DFT results

Formula & Symmetry & Functional & Result \\
\hline
Cu13 Ga2 & No. 2 & r2SCAN & mean Cu Bader volume 11.7 Å^3; mean Ga Bader volume 12.7 Å^3 \\
Ca2 O6 Sb1 Tl3 & No. 12 & r2SCAN & mean Tl Bader volume 24.6 Å^3; mean Ca Bader volume 12.0 Å^3; mean Sb Bader volume 9.4 Å^3; mean O Bader volume 14.3 Å^3 \\
PaVO5 & C2/c & r2SCAN & mean Pa Bader volume 16.2 Å^3; mean V Bader volume 7.7 Å^3; mean O Bader volume 18.9 Å^3 \\
Br6 Ca1 Rb2 Sr1 & No. 14 & r2SCAN+rVV10 & mean Rb Bader volume 29.3 Å^3; mean Sr Bader volume 19.1 Å^3; mean Ca Bader volume 13.6 Å^3; mean Br Bader volume 44.0 Å^3 \\
As3 Ca6 Sb1 & No. 36 & r2SCAN+rVV10 & mean Ca Bader volume 16.2 Å^3; mean Sb Bader volume 60.6 Å^3; mean As Bader volume 48.8 Å^3 \\
Cs2 Mg1 P2 Zn1 & No. 72 & r2SCAN+rVV10 & mean Cs Bader volume 35.9 Å^3; mean Mg Bader volume 6.5 Å^3; mean Zn Bader volume 14.7 Å^3; mean P Bader volume 34.7 Å^3 \\
GaPOS3 & P1 & r2SCAN & mean Ga Bader volume 11.9 Å^3; mean P Bader volume 8.1 Å^3; mean O Bader volume 17.5 Å^3; mean S Bader volume 29.2 Å^3 \\
La4RuIr & C2/c & r2SCAN & mean La Bader volume 29.9 Å^3; mean Ru Bader volume 33.2 Å^3; mean Ir Bader volume 35.0 Å^3 \\
Al7 Mn5 Y1 & No. 8 & r2SCAN & mean Y Bader volume 15.6 Å^3; mean Mn Bader volume 17.1 Å^3; mean Al Bader volume 14.6 Å^3 \\
Fe2 Ni2 Pd3 & No. 12 & r2SCAN & mean Fe Bader volume 10.6 Å^3; mean Ni Bader volume 11.4 Å^3; mean Pd Bader volume 15.8 Å^3 \\
Ba1 Mn1 O6 Te1 & No. 149 & r2SCAN+U & mean Ba Bader volume 25.8 Å^3; mean Mn Bader volume 6.8 Å^3; mean Te Bader volume 8.7 Å^3; mean O Bader volume 15.1 Å^3 \\
BaPbZn2F8 & I-4 & r2SCAN & mean Ba Bader volume 23.2 Å^3; mean Pb Bader volume 20.4 Å^3; mean Zn Bader volume 10.5 Å^3; mean F Bader volume 15.5 Å^3 \\